DFT results

Compound & System & Theory & Remark & BE(Ge 3d5/2) relative to E$_{vac}$ of the surface prior to adsorption (single-line experimental calibration) [eV] & Ge 3d5/2 CLS relative to the substrate component [eV] \\
\hline
clean Ge(100)-p(2×2) with buckled dimers & surface Ge atom (bonded to 3 Ge, and to N of the adsorbate; 0.5 Å below the adsorbate-free surface's top heavy atom; one of 3 alike) beside the adsorbed product of the step Sn(NMe2)4 → Sn(NMe2)3* + NMe2*, coverage 0.78 per nm² & HSE06 ΔSCF on r2SCAN+rVV10 geometries & its lab check passed, but had no case like this; a 3p hole stands in for the 3d one; the product may have lower forms & 34.23 & 0.41 \\